Calculated properties

Crystal; Space group; System; Functional; Remark; Energy of cleavage [J/m²]
SiTe; R-3m, #166; free-standing 2D crystal, 3-layer; rev-vdW-DF2; -; 0.4
In2SSe2; C2/m; sheet, 1 layer; DFT (LDA); -; 0.2
IrPS3Se; C2/m; sheet, 1 layer; r2SCAN+D3(BJ); -; 0.3
Mo4S5Se2Te; Pm; sheet, 3 layers; PET-MAD-S 1.6+D3(BJ) (machine-learned potential); -; 0.4
CoCrS2Br2; P21/m; sheet, 1 layer; r2SCAN+rVV10; doubtful; 0.3
ScTeI; Pmmn, #59; free-standing 2D crystal, 3-layer; HSE06+D3; -; 0.2
ScOCl; Pmmn, #59; free-standing 2D crystal, 1L; HSE06+D3; -; 0.2
H2Cd2O3; P-3m1, #164; free-standing 2D crystal, 1L; r2SCAN+D3(BJ); -; 0.5
Lu2CAt2; P-3m1, #164; free-standing 2D crystal, 3-layer; rVV10; -; 0.4
Pd2Se3 (palladium selenide); Cmcm, #63; free-standing 2D crystal, 2-layer; r2SCAN+D3(BJ); -; 0.4
Hf2TiS4Se2; C2/m, #12; free-standing 2D crystal, 1L; HSE06+D3; -; 0.3
InClBr2; P1, #1; free-standing 2D crystal, 1L; HSE06+D3; -; 0.1
Sb2STe2; P2/m; sheet, 1 layer; rev-vdW-DF2; doubtful: differences from other cells or methods may come from unequal k-meshes, smearings or other settings; 0.3
YInSe3 (yttrium indium selenide); R3m, #160; free-standing 2D crystal, 1L; PET-MAD-S 1.6+D3(BJ) (machine-learned potential); -; 0.5
MnSnS4 (manganese tin sulfide); P2/m, #10; free-standing 2D crystal, 3-layer; DFT (LDA); -; 0.3
ScHf3Te8 (scandium hafnium telluride); C2/m, #12; free-standing 2D crystal, 2-layer; r2SCAN+D3(BJ); -; 0.4
CuO2 (copper oxide); R-3m, #166; free-standing 2D crystal, 1L; rev-vdW-DF2; -; 0.5
Hf3Se2 (hafnium selenide); I4/mmm, #139; free-standing 2D crystal, 1L; optB88-vdW; -; 0.5
WMoS3Se; Pm, #6; free-standing 2D crystal, 1L; MACE-MPA-0+D3(BJ) (machine-learned potential); -; 0.5
CdBr2 (cadmium bromide); R-3m, #166; free-standing 2D crystal, 1L; rVV10; -; 0.3
HfPtS4 (hafnium platinum sulfide); C2/m, #12; free-standing 2D crystal, 1L; r2SCAN+D3(BJ); -; 0.3
W4SnS10; Cm; sheet, 1 layer; r2SCAN+D3(BJ); -; 0.4
GeP; R-3m; sheet, 4 layers; rVV10; -; 0.4
Na2UI6 (sodium uranium iodide); R-3, #148; free-standing 2D crystal, 2-layer; LDA+U; doubtful: the reference from which the result counts may be unsound; -0.2
GeO; Imm2, #44; free-standing 2D crystal, 2-layer; r2SCAN+rVV10; -; 0.1
HPbOI; C2/m, #12; free-standing 2D crystal, 2-layer; r2SCAN+rVV10; -; 0.5
Hf4SnS10 (hafnium tin sulfide); C2/m, #12; free-standing 2D crystal, 2-layer; rev-vdW-DF2; -; 0.3
Sb2Te5; C2/m, #12; free-standing 2D crystal, 1L; rVV10; -; 0.4
CrSeBr; P3m1, #156; free-standing 2D crystal, 1L; rVV10; -; 0.3
PbMnBr4; P2/m; sheet, 1 layer; HSE06+D3; -; 0.1
VPt2S3Se3; Cm, #8; free-standing 2D crystal, 2-layer; r2SCAN+D3(BJ); -; 0.5
TaWO4 (tantalum tungsten oxide); Cm, #8; free-standing 2D crystal, 1L; rVV10; -; 0.4